Crystal	Case	Method	Remark	Result
monoclinic HfO₂(1̄11) with hydroxyl coverages of 2.3 OH/nm² (terminal) and 2.3 OH/nm² (bridging)	reaction O-H* + Cu(hfac)(vtms) → O-Cu(vtms)* + Hhfac (first ligand exchange; vtms = vinyltrimethylsilane), in-plane supercell area 1.31 nm²	rev-vdW-DF2//r2SCAN+rVV10	r2SCAN+rVV10 missed its lab check on barriers; a higher saddle may lie on the way; a lower path may exist	transition-state energy relative to the separated reactants 0.26 eV; backward barrier from the adsorbed products 0.03 eV
non-crystalline SiOₓ of composition x = 1.5 (Si₄₄O₆₆ cell)	reaction Si-O + HCl → Si-Cl + H-O of one molecule with one Si-O bond, minimum encountered when sampling such bonds	r2SCAN on r2SCAN+rVV10 geometries	barely checked against measurements; the glass is a bond-switching model; probably about 0.2 eV too low, to judge by coupled cluster on molecules	barrier height ΔE‡ relative to the infinitely separated molecule and glass 0.51 eV
hydrogen-containing amorphous carbon (36 at.% H, cell formula C₉₆H₅₄)	reaction C=C + HBr → C(Br)-CH of one molecule with one C=C bond, at one 1.35 Å bond picked for a low transition state, with the attacked C bonded to 1 H and 2 C, and the double bond's other C to 1 H and 2 C at angles of 118° and 125° to the bond	r2SCAN on r2SCAN+rVV10 geometries	barely checked against measurements; the glass is a bond-switching model; probably about 0.2 eV too low, to judge by coupled cluster on molecules; the highest of 2 saddles	barrier height ΔE‡ relative to the infinitely separated molecule and glass 0.72 eV
a-SiO₂ with OH:Si = 1:6 (Si₃₆O₇₅H₆ cell)	reaction Si-O + HBr → Si-Br + H-O of one molecule with one Si-O bond, attack at the Si of one SiO4 unit, 1.61 Å bond taken as typical, leaving O shared by 2 Si with a bridging angle of 156°	r2SCAN+rVV10	barely checked against measurements; the glass is a bond-switching model; probably about 0.2 eV too low, to judge by coupled cluster on molecules	barrier height ΔE‡ relative to the infinitely separated molecule and glass 1.96 eV; E_act with respect to the molecule's most favorable state next to the bond 2.05 eV
Hf₂Si₂O₅N₂ (amorphous)	reaction Si-O + H2 → Si-H + H-O of one molecule with one Si-O bond, single Si–O bond (1.61 Å) selected for a low-lying transition state, with the Si under attack coordinated by 3 O + 1 N and the leaving O coordinated by 1 Si + 1 Hf, angle to the bond 97°	rev-vdW-DF2 on r2SCAN+rVV10 geometries	barely checked against measurements; a learned potential made the glass; other bonds change too; probably about 0.2 eV too low, to judge by coupled cluster on molecules; the search is unsure in glasses with a metal; the attacked bond doesn't fully break; a higher saddle may lie on the way	barrier height ΔE‡ relative to the infinitely separated molecule and glass 1.17 eV
α-cristobalite SiO₂(101) at a single-silanol coverage of 4.9 groups/nm²	etch step (*O)SiF2(CH3) + HF(g) + NH3(g) → *OH + NH3(g) + SiF3(CH3)(g) (HF breaking the last Si-O back bond, with NH3 as the proton's relay), A_cell = 1.63 nm²	HSE06-D3(BJ)//r2SCAN+rVV10 with a CCSD(T) cluster correction	r2SCAN+rVV10 missed its lab check on barriers; a barrierless path may exist; a higher saddle may lie on the way; the saddle covers only a later part of the step	transition-state energy relative to the separated reactants -0.74 eV
amorphous Si₂N₂O with NH₂, OH and NH surface densities of 1.7, 3.4 and 3.4 nm⁻², respectively	etch step (*NH)2(*O)SiF + HCl(g) → (*NH)(*O)SiClF + *NH2 (HCl breaking the Si-N back bond), Si center with initial d(Si–F) = 1.59 Å, d(Si–O) = 1.64 Å and d(Si–N) = 1.69, 1.71 Å, breaking the 1.71 Å bond, cell area 1.18 nm²	HSE06-D3(BJ)//r2SCAN+rVV10	r2SCAN+rVV10 missed its lab check on barriers; a higher saddle may lie on the way; its edge-sharing tetrahedra may be unusually reactive; one patch of a glass that a learned potential made; one site of one small amorphous model; the saddle covers only a later part of the step; the surface is metastable, as it has a lower form	transition-state energy relative to the separated reactants 0.13 eV